When ABW-type LiZnAsO4·H2O is calculated with HSE06, the electronic part of the relative permittivity (ε_el) is 2.53, the real part of the refractive index is 1.59, the optical birefringence is 0.034, the reflectance R (hν < E_g) is 0.052 and the electronic polarizability is 9.32 Å³ per formula unit.

We ran r2SCAN on Ca3Ir(CN)3 (space group P63/m) and found that its electronic part of the relative permittivity (ε_el) is 5.45, its ε_ion is 7.03, its real part of the refractive index is 2.34, its optical birefringence is 0.266, its reflectance R (hν < E_g) is 0.160 and its electronic polarizability is 23.0 Å³ per formula unit.

We ran r2SCAN on BaSrSiO4 (space group P2_12_12_1) and found that its electronic part of the relative permittivity (ε_el) is 3.24, its ε_ion is 9.89, its real part of the refractive index is 1.80, its optical birefringence is 0.030, its reflectance R (hν < E_g) is 0.082 and its electronic polarizability is 10.6 Å³ per formula unit.

When Sr6YCr(BO3)6 (space group R-3) is calculated with HSE06, the electronic part of the relative permittivity (ε_el) is 3.03, the real part of the refractive index is 1.74, the optical birefringence is 0.032, the reflectance R (hν < E_g) is 0.073 and the electronic polarizability is 37.8 Å³ per formula unit.

We ran r2SCAN and HSE06 on melilite-type Sr2CuSi2O7 and found that its electronic part of the relative permittivity (ε_el) is 2.85, its ε_ion is 5.89, its real part of the refractive index is 1.69, its optical birefringence is 0.049, its reflectance R (hν < E_g) is 0.065 and its electronic polarizability is 15.2 Å³ per formula unit.

We ran r2SCAN+U and HSE06 on MnNbF6 (space group P-1) and found that its electronic part of the relative permittivity (ε_el) is 2.28, its ε_ion is 4.95, its real part of the refractive index is 1.51, its optical birefringence is 0.024, its reflectance R (hν < E_g) is 0.041 and its electronic polarizability is 8.47 Å³ per formula unit.

When Y3MnO7 (space group C2221) is calculated with r2SCAN+U and HSE06, the electronic part of the relative permittivity (ε_el) is 5.13, the ε_ion is 13.0, the real part of the refractive index is 2.27, the optical birefringence is 0.265, the reflectance R (hν < E_g) is 0.150 and the electronic polarizability is 19.2 Å³ per formula unit.

When TlF (space group Pbcm) is calculated with HSE06, the electronic part of the relative permittivity (ε_el) is 4.31, the real part of the refractive index is 2.08, the optical birefringence is 0.059, the reflectance R (hν < E_g) is 0.122 and the electronic polarizability is 5.12 Å³ per formula unit. In experiments on it, the refractive index is 2.055 (at 589 nm).